Simulation summary

HSE06 on r²SCAN geometries gives an O atom (neighbours Zn at 2.05 Å (which has 5 O), In at 2.12 Å (5 O), In at 2.18 Å (5 O), In at 2.27 Å (5 O); 2.72 Å from the defect) at an O vacancy holding one H (charge +1; as H on metal; the missing O was bonded to 3 In and 1 Zn; nearest metals In at 2.1 Å, In at 2.3 Å, In at 2.4 Å, Zn at 2.4 Å and Zn at 3.0 Å) in amorphous InGaZnO4 (remark: such values missed their lab check; a learned potential made the glass) a quadrupole coupling C_Q of ¹⁷O of 1.53 MHz and a field-gradient asymmetry η of 0.66.